Simulation summary

Within LAK on r²SCAN geometries, an O atom (bonded to 1 In, 1 Ga and 1 Zn; to 2 In, 1 Ga and 1 Zn without the defect; 1.84 Å from the defect) at interstitial H (charge -1; as a hydroxyl; nearest metals Zn at 2.3 Å, Ga at 2.3 Å, In at 2.5 Å, Ga at 2.8 Å and In at 2.8 Å) in a-InGaZnO4 (cooling rate 3 K/ps) (remark: such values missed their lab check; a learned potential made the glass; it may ionize in a larger cell; metals trap two of the electrons, and in HSE06 such forms are almost never as stable as charge +1) is found to have an electric quadrupole coupling constant C_Q of the O-17 nucleus of 3.24 MHz.